Computed values

1. orthorhombic Rb2CuFeSe4 (Fddd): r2SCAN+rVV10 energy of formation -0.75 eV/atom